ordered Ta0.75Nb0.25P2 in No. 1
functional: r2SCAN
alloy formation enthalpy from the C2/m parent compounds NbP2 and TaP2: -0.408 meV atom⁻¹